Compound & Method & Remark & Result \\
\hline
film of fluorite-type HgF₂ (111) on hexagonal ZnO (0001)A & r²SCAN+rVV10 & - & work of separation per unit area 1.86 J m⁻²; minimum atom–atom distance between film and substrate 2.10 Å; interface dipole -0.0373 eV \\
fcc Al (111) on a hexagonal SrCuAs (112̄0) substrate, lattice match 4 & r²SCAN+rVV10 with HSE06 band edges & this method failed a lab check: a barrier's change between two metals on one substrate & Φ_Bn 0.423 eV; Φ_Bp 0.102 eV \\